Simulation summary

cyclo[C(CHCH2)CHCHCHCHCH] adsorbed on Ru(0001) precovered with 2.0 CN per nm², 1.02 nm² surface supercell / rev-vdW-DF2 / minimum adsorbate–surface C–Ru distance: 2.14 Å / longest C–C bond in the adsorbed species: 1.46 Å
the gas-phase reaction As(iPr)3 → AsH(iPr)2 + propene / ωB97M-V//PBE0-D3(BJ) (remark: not checked against measurements) / ΔH_rxn at 298 K: 88.4 kJ mol⁻¹ / Gibbs energy change on reaction at 298 K and 1 bar: 33 kJ mol⁻¹ / Gibbs energy change on reaction at 500 K and 1 bar: -6 kJ mol⁻¹ / Gibbs energy change on reaction at 700 K and 1 bar: -43 kJ mol⁻¹
bare Mo(110) slab, reaction C5H7O2* + H2O → Hacac + OH* at a full inhibitor layer of acetylacetone (enol) (bound by Hacac → C5H7O2* + ½ H2; 3.3 per nm²), surface cell area 1.54 nm², p = 10 Pa / transition-state theory on r²SCAN+rVV10 (remark: this method missed its lab check on layers' densities and losses; a higher saddle may lie on the way; the reference surface relaxed to a lower form; with estimated vibrations) / log10 of the backward rate constant (s⁻¹) at 250 °C: 10.9 / lg of the reactive collision probability at the surface at 250 °C: -13.7
ordered Hf0.5Zr0.5O2 (space group P-1, no. 2), Br on the O site (Br_O), ordered alloy, Wyckoff 2i, site environment 1 Hf + 2 Zr + 1 O, d_avg = 2.20 Å, all Δμ = 0 vs. the pure elements / DFT-HSE06 (remark: not checked against measurements) / formation energy with the Fermi level at midgap: 5.40 eV / most stable charge state with the Fermi level at midgap: 1 e / formation energy in the +1 charge state with the Fermi level at the valence band maximum: 2.67 eV / formation energy in the 0 charge state with the Fermi level at the valence band maximum: 7.57 eV
Cl-adsorbed W(110) (θ = 4.7 Cl/nm², initially adsorbate-free surface), surface unit cell of 0.85 nm² / r²SCAN+rVV10 (remark: this method missed its lab check on level shifts) / electronic work function: 4.40 eV / change in work function from the unmodified surface: -0.53 eV
the gas-phase dissociation Mg(OAc) → Mg + OAc / ωB97M-V//ωB97X-D3(BJ) (remark: not checked against measurements) / bond dissociation energy at 0 K: 3.46 eV
the reactant complex of the gas-phase ligand exchange SiH3N(CH3)2 + BCl3 → SiH2ClN(CH3)2 + BHCl2, singlet / PBE0-D3(BJ)//ωB97X-D3(BJ) (remark: not checked against measurements) / H(298 K) − ΣH(free reactants, 298 K): -102.4 kJ mol⁻¹
diamond cubic Si (space group Fd-3m, no. 227), In-In pair (In_Si–In_Si), charge -1, spin 1/2, about D3d symmetry, nucleus: Si with 4 Si at 2.33 to 2.36 Å, 3.92 Å from the atom with the most spin, mean of 12 alike / r²SCAN on HSE06 geometries / Voronoi atomic spin population ρ: 0.001 electrons
amorphous 1:3:2 indium-gallium-zinc oxide, Zn atom (bonded to 5 O; 3.66 Å from the defect) at interstitial H (charge -1; as a hydroxyl; nearest metals Ga at 2.4 Å, Zn at 2.5 Å, In at 3.1 Å, Ga at 3.4 Å and Zn at 3.7 Å) / DFT-r2SCAN (remark: such values missed their lab check; a learned potential made the glass; it may ionize in a larger cell; metals trap two of the electrons, and in HSE06 such forms are almost never as stable as charge +1) / nuclear quadrupole coupling constant C_Q of ⁶⁷Zn: -13.6 MHz / asymmetry parameter η of the electric field gradient tensor: 0.31
L12 HfRh3, monocrystalline, zero surface specularity, mean over crystallographic orientations / r²SCAN + spin-orbit coupling + a Boltzmann size-effect model (remark: not checked against measurements; its bulk resistivity comes from a calculation that missed its lab check) / electrical resistivity at T = 295 K for a square cross-section interconnect line with 5 nm width: 27.3 μΩ-cm / electrical resistivity at T = 295 K for a square cross-section interconnect line with 10 nm width: 19.4 μΩ-cm / electrical resistivity at T = 295 K for a square cross-section interconnect line with 20 nm width: 15.4 μΩ-cm / electrical resistivity at T = 295 K for a square cross-section interconnect line with 50 nm width: 13.1 μΩ-cm
CH3NH2_ads → CH2NH2_ads + H_ads on silicon-terminated Mo3Si(110) / harmonic transition-state theory on optB88-vdW//rev-vdW-DF2 (remark: the same calculation in rev-vdW-DF2 missed its lab check on barriers) / log10 of the rate constant of the forward reaction in s⁻¹ at 200 °C: -2.5 / log10 of the rate constant of the forward reaction in s⁻¹ at 300 °C: 0.1 / log10 of the rate constant of the forward reaction in s⁻¹ at 400 °C: 1.9 / log10 of the backward rate constant in site⁻¹ s⁻¹ at 300 °C and unit coverages: 3.9 / log₁₀ of the surface reaction probability per collision from the gas phase at 300 °C: -6.3
low-density a-InGaZnO4 (ρ = 4.75 g/cm³), Ga atom (bonded to 4 O; 3.98 Å from the defect) at interstitial H (charge -1; as H on metal; nearest metals Zn at 1.7 Å, In at 2.2 Å, In at 2.2 Å, Ga at 2.9 Å and In at 3.3 Å) / LAK on r²SCAN geometries (remark: such values missed their lab check; a learned potential made the glass; usually not the lowest form at this charge; includes a lasting rearrangement of the glass) / NQCC C_Q for Ga-71: 22.2 MHz
wurtzite AlN(0001) capacitor with short-circuited Ni(110) electrodes, idealized single-domain stack with sharp interfaces, film of 8 cation planes, its in-plane lattice imposed on cubic close-packed Ni / LDA on r²SCAN+rVV10 geometries (remark: the same calculation in r2SCAN+rVV10 missed its lab check; includes any change in the interface's bonding) / ferroelectric modulation of the electron barrier height (polarisation away from minus towards the electrode): 0.54 eV
substitutional Nb at the Ti site 4.7 Å below the Si-terminated C54-TiSi2(111) surface, unit cell with a < b < c / RPBE on rescaled rev-vdW-DF2 geometries (remark: the same calculation in rev-vdW-DF2 missed its lab check on pure metals; the clean surface is partly reconstructed; run without spin, though it may be magnetic) / ΔE_sub (Nb from Nb(s), Ti to Ti(s)): 0.00 eV
gas-phase reaction BH2(iBu) → BH2 + iBu / a collision-limit estimate on ωB97M-V//PBE0-D3(BJ) (remark: not checked against measurements) / log₁₀ of the upper-bound high-pressure-limit rate coefficient in s⁻¹ at 200 °C: -29.7 / log₁₀ of the upper-bound high-pressure-limit rate coefficient in s⁻¹ at 300 °C: -21.3 / log₁₀ of the upper-bound high-pressure-limit rate coefficient in s⁻¹ at 400 °C: -15.3
aqueous conversion of [SrF(OH)(H2O)6] (distorted dodecahedral, singlet) to [SrF(OH)(H2O)5] (capped trigonal prismatic, singlet), H₂O(l) used to balance the equation / PBE0-D3(BJ)/SMD//B3LYP-D4 with no outer waters (remark: not checked against measurements) / standard Gibbs free energy change at 25 °C: 0.7 kJ mol⁻¹
a-SiO2 (4.1 OH/nm²), RuO4 adsorbed on a full inhibitor layer of benzotriazole (bound by benzotriazole + OH* → C6H4N3* + H2O; 2.1 per nm²), surface cell area 1.45 nm², p = 10 Pa / transition-state theory on optB88-vdW//r²SCAN+rVV10 (remark: not checked against measurements; one patch of a glass that a learned potential made; the slab has a lower form; with estimated vibrations) / base-10 logarithm of the equilibrium fractional coverage of the intact adsorbate at 250 °C, without reactions: -5.2
sphalerite-type GaN with La occupying 4.17% of the cation sublattice, fully relaxed Ga46La2N48 supercell, one special quasi-random structure / DFT-PBEsol (remark: not checked against measurements) / energy relative to the wurtzite phase: 17.4 meV per formula unit
monoclinic Ga2O3, N interstitial (N_i), -1 charge state, on the oxygen site with 3 gallium neighbors between 1.84 and 1.94 Å / DFT-r2SCAN / net Bader charge of one oxygen atom located 0.7 Å from the centre of the defect: -0.91 e / net Bader charge of one gallium atom located 2.2 Å from the centre of the defect: 1.83 e / q_Bader(Ga) averaged over 2 atoms 2.3 Å from the defect center: 1.93 e / q_Bader(Ga) averaged over 2 atoms 2.5 Å from the defect center: 1.95 e / q_Bader(O) averaged over 2 atoms 2.6 Å from the defect center: -1.30 e / q_Bader(O) averaged over 2 atoms 2.8 Å from the defect center: -1.29 e
the aqueous conversion of [Hf(C2H3O2)2(OH)2(H2O)2] (pentagonal bipyramidal, singlet, ligand bound by 3 carboxyl O) to [Hf(C2H3O2)2(OH)2(H2O)2] (octahedral, singlet, ligand bound by 2 carboxyl O), ligand, in any protonation state: acetate / LC-ωPBE-D3(BJ)/SMD//B3LYP-D4 with no outer waters (remark: not checked against measurements) / standard Gibbs free energy change at 25 °C: -4.7 kJ mol⁻¹
substitutional Sn on an Ga site with added H near the amorphous Al2O3/amorphous InGa3Zn2O8 interface, within non-crystalline InGa3Zn2O8, 2.2 Å from interface no. 1 / DFT-HSE06 (remark: one site in one model; not checked against measurements) / energy change on passivation, atoms exchanged with H2 molecules, Fermi level at midgap of amorphous InGa3Zn2O8 (negative if exothermic): -1.64 eV
unimolecular decomposition PO2I⁻ → I⁻ + PO2 in vacuum / ωB97M-V//ωB97X-D3(BJ) (remark: not checked against measurements) / ΔE_diss(0 K): 1.55 eV
Se–Ba pair (neutral atoms, isolated), lowest-energy state found, with respect to the isolated atoms / scalar-relativistic CCSD(T) (remark: not checked against measurements) / E_int at R = 1.3 Å: 75.04 eV / E_int at R = 1.4 Å: 51.21 eV / E_int at R = 1.5 Å: 34.58 eV / E_int at R = 1.6 Å: 23.22 eV / E_int at R = 1.8 Å: 9.460 eV / E_int at R = 2 Å: 2.337 eV
intermediate structure in the gas-phase conversion of PtCl2(CO) and H2 into PtH2Cl2(CO) by oxidative addition, singlet state, old and new bonds both present / ωB97M-V//ωB97X-D3(BJ) (remark: not checked against measurements) / H(298 K) − ΣH(free reactants, 298 K): -67.1 kJ mol⁻¹